DFT results

[rVV10] MgYNS [R-3m, rhombohedral]: directionally averaged hole effective mass (harmonic mean) = 1.116 m₀
[DFT-PBEsol] AlIn2P2As [Cm, monoclinic]: directionally averaged hole effective mass (harmonic mean) = 0.168 m₀, arithmetic mean of the Voigt and Reuss shear moduli = 34.20 GPa, polycrystalline Young's modulus (Hill) = 88.05 GPa, Hill-averaged Poisson ratio = 0.287, Vickers hardness predicted by an empirical model = 5.165 GPa
[DFT-HSE06] Al2MgGeN4 [I-42m, tetragonal] (remark: doubtful): directionally averaged hole effective mass (harmonic mean) = 0.720 m₀
[AM05] half-Heusler CoTiAs [F-43m, cubic] (remark: doubtful): directionally averaged hole effective mass (harmonic mean) = 0.718 m₀
[DFT-r2SCAN] SrPb2SnTe4 [P2/m] (remark: doubtful): directionally averaged hole effective mass (harmonic mean) = 0.105 m₀
[mBEEF] gold(III) phosphate [I-4, tetragonal] (remark: doubtful): directionally averaged hole effective mass (harmonic mean) = 2.866 m₀
[AM05] Ag2Ga2S3Te [C2]: directionally averaged hole effective mass (harmonic mean) = 0.267 m₀
[DFT-PBEsol] AlScPAs [Cc, monoclinic]: directionally averaged hole effective mass (harmonic mean) = 1.236 m₀, arithmetic mean of the Voigt and Reuss shear moduli = 10.14 GPa, polycrystalline Young's modulus (Hill) = 28.66 GPa, Hill-averaged Poisson ratio = 0.413, v_L (polycrystal) = 4.710 km/s
[WC] Ba2PdSe [R-3m]: directionally averaged hole effective mass (harmonic mean) = 0.369 m₀
[vdW-DF3-opt2] ZnPb2O2BrCl [Cm, monoclinic]: directionally averaged hole effective mass (harmonic mean) = 0.958 m₀, frequency of the highest optical mode at Γ in the computed cell = 571.4 cm⁻¹, Pb2ZnO2Br2–Pb2ZnO2Cl2 mixing energy (C2/m endmembers as reference) = 2.280 meV atom⁻¹
[DFT-r2SCAN] scandium tantalate [I41/amd, tetragonal]: directionally averaged hole effective mass (harmonic mean) = 1.799 m₀
[r²SCAN-L] Sr4SbBiO [I4mm, tetragonal]: directionally averaged hole effective mass (harmonic mean) = 0.302 m₀
[DFT (LDA)] Ga3In3Lu2N8 [P3m1, trigonal]: directionally averaged hole effective mass (harmonic mean) = 0.364 m₀
[DFT (LDA)] MgCa2Te2S [Immm, orthorhombic]: directionally averaged hole effective mass (harmonic mean) = 0.642 m₀
[DFT-r2SCAN] Hg2CdMgSe4 [Pm, monoclinic]: directionally averaged hole effective mass (harmonic mean) = 0.211 m₀
[TASK] ThCaI2Br4 [C2, monoclinic] (remark: doubtful): directionally averaged hole effective mass (harmonic mean) = 3.067 m₀